Simulation summary

With r²SCAN, we obtain for the (10-12) surface of Cr2V4N7 (P-6m2) a γ_surf of 2.6 J m-2.
With r2SCAN+rVV10, we obtain for the (230) surface of ordered Ga0.25Al0.75N (Pmn2_1) a γ_surf of 2.6 J m-2.
Calculations on the (001) surface of MoSn15Ge16Si31N (P1) with r²SCAN yield a γ_surf of 0.9 J m-2.
Calculations on the (331) surface of Y2RuRh (Fm-3m) with r²SCAN yield a γ_surf of 1.7 J m-2.
Calculations on the (10-11) surface of Ba2Ir (P63/mmc) with r2SCAN+rVV10 (remark: perhaps lowered by a distortion) yield a γ_surf of 0.2 J m-2.
Calculations on the (10-3) surface of TiMo7N12 (Cm) with GGA-PBEsol yield a γ_surf of 2.0 J m-2.
Calculations on the (102) surface of FeB-type MnB (Pnma) with r²SCAN yield a γ_surf of 2.9 J m-2.
With r2SCAN+rVV10, we obtain for the (0001) surface of SiNH (R3m) a γ_surf of 0.1 J m-2.
Calculations on the (110) surface of Pt5Al3 (Cmmm) with r²SCAN yield a γ_surf of 1.8 J m-2.
Calculations on the (10-1) surface of PdRuIr2Te8 (P-1) with r2SCAN+rVV10 yield a γ_surf of 0.7 J m-2.
Calculations on the (10-11) surface of RhF3 (R-3c) with r²SCAN yield a γ_surf of 1.3 J m-2.
Calculations on the (001) surface of TaNi2Te2 (Pnma) (ISPIN = 1) with r²SCAN yield a γ_surf of 0.0 J m-2.
With r2SCAN+rVV10, we obtain for the (60-1) surface of Li3B13N14 (Pm) (remark: may be polar) a γ_surf of 0.3 J m-2.
Measurements on SiO2 (amorphous) find a mean surface energy of 0.259 J/m² (296 K, heat of solution). Calculations on the (010) surface of coesite (SiO2) (C2/c) with r²SCAN (remark: may be polar) yield a γ_surf of 2.6 J m-2.
Calculations on the (102) surface of ZnSiN2 (P-42c) with r²SCAN (remark: may be polar) yield a γ_surf of 2.5 J m-2.
With r²SCAN, we obtain for the (10-11) surface of Hf (P6/mmm) a γ_surf of 2.0 J m-2.
Calculations on the (10-1) surface of Tl3NdSe3 (P2_1/m) with r2SCAN+rVV10 yield a γ_surf of 0.3 J m-2.
Calculations on the (213) surface of LiCu2PSe4 (I-4) with r2SCAN+rVV10 (remark: may be polar) yield a γ_surf of 0.5 J m-2.
Calculations on the (010) surface of LiZnBeAlS4 (Pc) with r²SCAN yield a γ_surf of 0.4 J m-2.
Calculations on the (0001) surface of PbSb2O6-type SrSb2O6 (P-31m) with r²SCAN yield a γ_surf of 0.9 J m-2.
Calculations on the (010) surface of Pt3GaSi5 (Imm2) with r²SCAN yield a γ_surf of 1.1 J m-2.
Calculations on the (0001) surface of C17H23 (P-3) with r2SCAN+rVV10 yield a γ_surf of 0.0 J m-2.
Calculations on the (100) surface of CsBaBiTeO6 (F-43m) with r²SCAN (remark: may be polar) yield a γ_surf of 0.8 J m-2.
With r2SCAN+D4, we obtain for the (100) surface of (C16H17ONSe)(C16H17O2N) (P1) a γ_surf of 0.1 J m-2.